crystal  symmetry  theory  result
AuHgS2Tl  P2/c  r²SCAN+rVV10  electron effective mass me* at 6° to [101] 0.29 m0; electron effective mass me* at 5° to [10−1] 0.35 m0; me* along b 0.38 m0
Li6TeO6  R-3  DFT-r2SCAN  mn* parallel to the (001) plane 0.64 m0; electron effective mass along [001] 0.57 m0
Br6KPbSb  P-31c  r²SCAN+rVV10  mn* parallel to the (001) plane 0.58 m0; electron effective mass along [001] 1.7 m0
CsMg2P3Zn2  Pmmm  DFT-r2SCAN  me* along b 0.20 m0; electron effective mass along [001] 0.38 m0; electron effective mass along [100] 0.44 m0
ordered Cs0.5K0.5CuI2  I222  r²SCAN+rVV10  electron effective mass along [001] 1.7 m0; electron effective mass along [100] 2.0 m0; me* along b 2.8 m0
InRb2Se4Tl  I-4  r²SCAN+rVV10  mn* parallel to the (001) plane 0.35 m0; electron effective mass along [001] 0.36 m0
CH6ClNO  Pbcm  r²SCAN+rVV10  electron effective mass along [001] 0.57 m0; me* along b 0.68 m0; electron effective mass along [100] 1.2 m0
AsHSe2  P-1  r²SCAN+rVV10  electron effective mass me* at 4° to [1−10] 0.13 m0; electron effective mass me* at 6° to [110] 0.32 m0; effective mass of electrons at an angle of 4° to the crystallographic c axis 0.88 m0
F8Ni2Yb  C2  r²SCAN+U  electron effective mass along a direction 8° from [100] 24 m0; me* along b 41 m0
O6SnTa2  C2/m  DFT-r2SCAN  me* along b 0.57 m0; electron effective mass me* at 17° to [101] 1.5 m0; conduction-band effective mass along the [10−1] axis 12 m0
Na5O5Ta  C2/c  DFT-r2SCAN  me* along b 0.50 m0; electron effective mass me* at 10° to [101] 0.56 m0; electron effective mass me* at 17° to [10−1] 0.58 m0
BiF5Mg  Immm  DFT-r2SCAN  electron effective mass along [100] 0.51 m0; me* along b 0.70 m0; electron effective mass along [001] 26 m0
Ba3In2O16P4  P21/c  DFT-r2SCAN  me* along b 0.48 m0; electron effective mass at 14° from the normal to the bc plane 0.52 m0; effective mass of electrons at an angle of 14° to the crystallographic c axis 0.61 m0
AgBaErTe3  Cmcm  r²SCAN+rVV10  electron effective mass along [100] 0.30 m0; me* along b 0.93 m0; electron effective mass along [001] 0.96 m0
CdGdOSb  P4/nmm  DFT-r2SCAN  mn* parallel to the (001) plane 1.4 m0; electron effective mass along [001] 0.69 m0
YAg3Sc2Te6  C2/m  r²SCAN+rVV10  electron effective mass me* at 14° to [101] 0.64 m0; electron effective mass me* at 14° to [10−1] 0.85 m0; me* along b 0.88 m0